At the DFT (r2SCAN) level, ScZnBi in I4/mmm shows a volume of 23.4 Å³ per atom.
According to MACE-MPA-0 (machine-learned potential), Mn2FeSn in P4/mmm (remark: without LO-TO splitting) has a highest zone-center phonon frequency of 205 cm⁻¹.